Computed values

the surface reaction H<sub>2</sub>* + F* → HF* + H* at the Si-terminated HfSi(210) facet (axis convention b < c < a) was studied in rev-vdW-DF2, where its H···H distance in the TS, breaking bond equals 1.35 Å, its d<sub>TS</sub>(H-F), forming bond equals 1.04 Å, its absolute value of the transition-state imaginary frequency, frozen slab equals 536 1/cm, its Q<sub>ads</sub>^TS (Bader, net) equals -0.67 e and its E<sub>ZPE</sub>(TS) − E<sub>ZPE</sub>(IS) equals -0.06 eV.
Within rev-vdW-DF2, the reaction H2* → 2 H* on Si-terminated PtSi(011) (axes b < a < c) precovered with 15.8 Si per nm² (cell cross-section 1.58 nm^2) (remark: the search may have missed a lower arrangement of the layer) is found to have a H···H distance in the TS, breaking bond of 0.93 Å, an absolute value of the transition-state imaginary frequency, frozen slab of 598 1/cm, a Q<sub>ads</sub>^TS (Bader, net) of -0.24 e and an E<sub>ZPE</sub>(TS) − E<sub>ZPE</sub>(IS) of 0.00 eV.
the reaction H2* + I* → HI* + H* on Si-terminated ZrSi2(021) (axes c < a < b) was studied in rev-vdW-DF2, where its H···H distance in the TS, breaking bond equals 0.99 Å, its d<sub>TS</sub>(H-I), forming bond equals 1.95 Å, its absolute value of the transition-state imaginary frequency, frozen slab equals 61 1/cm, its Q<sub>ads</sub>^TS (Bader, net) equals -0.55 e and its E<sub>ZPE</sub>(TS) − E<sub>ZPE</sub>(IS) equals -0.11 eV.